Computed values

Crystal & Symmetry & Case & Method & Remark & γ$_{surf}$ [J/m2] \\
\hline
orthorhombic W$_{2}$GeSi$_{3}$ & Cmmm, orthorhombic & (010)-oriented surface, 4.0 Å thin film & r2SCAN+SOC & doubtful: it includes the strain energy of another functional's geometry & 2.22 \\
trigonal BaCa$_{2}$Sb$_{2}$ & P$\bar{3}$m1, trigonal & (11$\bar{2}$0)-oriented surface, 5.1 Å thin film & PET-OMat-S (machine-learned potential) & - & 0.49 \\
cubic CaB$_{6}$ & Pm$\bar{3}$m, cubic & (110)-oriented surface, 14.6 Å thin film & MACE-MPA-0 (machine-learned potential) & - & 2.47 \\
monoclinic CoGe & - & (100)-oriented surface, 5.6 Å thin film & LDA & - & 2.19 \\
GaAlN2 & P3m1 & (11-20) surface, 6.3 Å film & LDA & doubtful: it includes the strain energy of another functional's geometry & 2.27 \\
Tl2CdSnTe4 & I-42m & (100) surface, 4.3 Å film & SevenNet-0 (machine-learned potential) & - & 0.08 \\
orthorhombic W$_{2}$MoSi$_{6}$ & C222, orthorhombic & (001)-oriented surface, 19.9 Å thin film & rSCAN & doubtful: it includes the strain energy of another functional's geometry & 2.09 \\
RuCoNiAl6 & P3m1 & (11-20) surface, 4.0 Å film & PET-OMat-S (machine-learned potential) & - & 1.38 \\